Mo(110), with half a layer of O in threefold hollows (2×1), etch step HCl(g) → Cl (on 3 Mo) + H (on 1 O) (HCl splitting its H-Cl bond, starting over Mo and O), 1.12 nm² supercell
functional: r²SCAN+rVV10
ZPE contribution to the adsorption energy of the unreacted adsorbed state: 0.05 eV
ZPVE correction to ΔE$_{rxn}$ (product relative to separated reactants): 0.14 eV

α-Al$_2$O$_3$(0001) with no adsorbates, reaction MoF6 → MoF5* + F* (dissociative adsorption), 1.37 nm² supercell
functional: r²SCAN+rVV10
remark: the path was followed in a higher electronic state; the surface has already gained unpaired spins
change in the pre-reaction adsorption energy on including ZPE: 0.00 eV

6-fold site of α-AlF$_3$(01$\bar{1}$2), ligand transfer F* + GeCl4 → Cl* + GeFCl3, which hands Cl to a top Al atom (originally bonded to 6 F), 1.92 nm² supercell
functional: r²SCAN+rVV10
ZPE contribution to the adsorption energy of the unreacted adsorbed state: 0.03 eV
zero-point contribution to the reaction energy with reactants and products both at infinite separation: -0.01 eV

α-cristobalite SiO$_2$(101) with 4.9 single Si-OH groups per nm², etch step (*NH)2(*O)SiF + HCl(g) → (*NH)(*O)SiClF···*NH2 (HCl adding across the Si-N back bond; NH in place of two of the site's O neighbours), 1.63 nm² supercell
functional: r²SCAN+rVV10
ZPE contribution to the adsorption energy of the unreacted adsorbed state: 0.06 eV
ZPVE correction to ΔE$_{rxn}$ (product relative to separated reactants): 0.21 eV

Si(100) 2×1 with both atoms of every dimer bearing one Cl, etch step (*Si)2SiCl2 + H(g) → (*Si)SiHCl2 + *Si• (H• breaking the Si-Si back bond; once the site has reacted with 1 Cl2), 1.18 nm² supercell
functional: r²SCAN+rVV10
remark: includes the strain of a crowded layer
ZPE contribution to the adsorption energy of the unreacted adsorbed state: 0.02 eV
ZPVE correction to ΔE$_{rxn}$ (product relative to separated reactants): 0.22 eV

H-covered 4H-SiC(0001) with bilayer steps, apart from the reacting sites, reaction H2(g) + Cl* → H* + HCl(g) (exchange with a surface group; the two bonds swap partners) at a surface C atom at a step's edge, neighbouring C site occupied by H, cell area 2.62 nm²
functional: r²SCAN+rVV10
change in the pre-reaction adsorption energy on including ZPE: 0.05 eV

unpassivated β-Si$_3$N$_4$ (0001) surface, etch step CCl4(g) → CCl3 (near the surface, with no covalent bond to it) + Cl (on 1 Si), where the CCl3 is held as a cation (CCl4 breaking its C-Cl bond), cell area 1.50 nm²
functional: r²SCAN+rVV10
remark: the surface is metastable, as it has a lower form
ZPE(adsorbed reactant state) − ZPE(separated reactants): 0.02 eV
ZPE correction to ΔE$_{rxn}$ (product relative to separated reactants): 0.01 eV

GaN(000$\bar{1}$)-(2×2)-Ga_ad, clean surface, reaction In(CH3)3(g) → In(CH3)2* + CH3* (dissociative adsorption; In(CH3)2 goes to the N rest atom and CH3 to the Ga adatom) at an adatom and the nearest rest atom (bare Ga and bare N), 1.05 nm² supercell
functional: r²SCAN+rVV10
change in the pre-reaction adsorption energy on including ZPE: -0.01 eV
ZPE(product) − ZPE(separated reactants): 0.03 eV

MgCl$_2$(10$\bar{1}$4) slab, ligand transfer Cl* + Hhfac → hfac* + HCl, which hands hfac to a top Mg atom (originally bonded to 5 Cl), 1.56 nm² supercell
functional: r²SCAN+rVV10
ZPE contribution to the adsorption energy of the unreacted adsorbed state: 0 eV
zero-point contribution to the reaction energy with reactants and products both at infinite separation: -0.16 eV

clean AlAs(110), reaction Zn(CH3)2(g) → ZnCH3* + CH3* (dissociative adsorption; ZnCH3 goes to the As atom and CH3 to the Al atom) at two bonded surface atoms (bare Al and bare As), 1.36 nm² cell
functional: r²SCAN+rVV10
change in the pre-reaction adsorption energy on including ZPE: 0.02 eV
ZPE(product) − ZPE(separated reactants): 0.04 eV

AlN(10$\bar{1}$0) surface with one NH$_2$ bonded to each topmost Al atom and one H to each topmost N atom, reaction N-AlMe2* + NH2 → N-AlMe(CH2)* + NH3 (hydrogen abstraction by a radical; following N-H* + AlMe3 → N-AlMe2* + CH4; the grafted Al is bonded to one N and one NH2 of the surface), cell area 0.93 nm²
functional: r²SCAN+rVV10
remark: no other adsorption site was searched
vibrational zero-point contribution to the adsorption energy ΔE$_{ads}$ in the pre-reaction complex: 0.03 eV

fluorinated monoclinic HfO$_2$($\bar{1}$11) surface at a F coverage of 18.3 nm⁻², ligand transfer F* + HCOOH → HCOO* + HF, which hands HCOO to a top Hf atom (originally bonded to 5 F and 3 O), 1.31 nm² supercell
functional: r²SCAN+rVV10
remark: the starting site has a lower form; the surface is metastable, as it has a lower form
ZPE contribution to the adsorption energy of the unreacted adsorbed state: 0.07 eV